Calculated properties

1. MgHg4Se5 [I-4m2], (100) surface, 4.3 Å film: r2SCAN ionization potential 5.7 eV
2. triclinic NaBH3(1 1 0) surface [P-1], 11.2 Å film: HISS ionization potential 6.2 eV
3. Mn2GeI6, sheet: PBEsol ionization potential 5.5 eV
4. trigonal Zn2BeSeTe2(11-20) surface [P3m1], 6.1 Å film: r2SCAN ionization potential 5.8 eV
5. orthorhombic CdMg2Se2Te(1 0 0) surface [Cmc2_1], 19.6 Å film: PBEsol+D3 ionization potential 5.8 eV
6. cubic SnTe2 (tin ditelluride) [Pa-3], (1 1 0) surface plane, 10.6 Å film: PBEsol ionization potential 4.2 eV
7. lead tin sulfide (Pb2SnS3), thin (100)-oriented layer, about 8 Å thick ({110} on the underlying cubic axes), with Zn for the outermost Pb: HSE06 ionization potential 5.3 eV
8. mercury zinc sulfide (HgZnS2), thin (100)-oriented layer, about 10 Å thick (on the ordered crystal's own axes): PBEsol+D3 ionization potential 5.8 eV
9. monoclinic BiSeI (bismuth selenoiodide) [P2_1/m], atomically thin sheet, 2 layers: rVV10 ionization potential 6.1 eV [expt.: BiSeI (Pnma): ionisation energy = 6.3 eV (approximate, BiOI contamination on sample surface)]
10. rhombohedral indium nickel fluoride (InNiF6) [R-3], (10-10) surface plane, 7.3 Å film: PBEsol ionization potential 8.3 eV
11. tetragonal cesium calcium iodide (Cs2CaI4) [I4/mmm], (1 0 0) surface plane, 15.1 Å film: optPBE-vdW ionization potential 5.6 eV
12. BaLaFeO4 [I4mm], (100) surface, 5.6 Å film: HISS (remark: doubtful: this k-mesh is coarse for a metal) ionization potential 4.7 eV
13. trigonal magnesium manganese iodide (Mg2MnI6) [P-31m], atomically thin sheet, 2 layers: LDA ionization potential 6.2 eV
14. tetragonal silver copper aluminum selenide (AgCuAl2Se4) [I-42m], (1 0 0) surface plane, 11.2 Å film: MS0 ionization potential 5.7 eV
15. rhombohedral silver copper fluoride (AgCuF6) [R-3], (11-20) surface plane, 5.2 Å film: r2SCAN ionization potential 9.3 eV
16. CaIrO3-type magnesium metagermanate(1 1 0) surface, 8.1 Å film: r2SCAN ionization potential 6.4 eV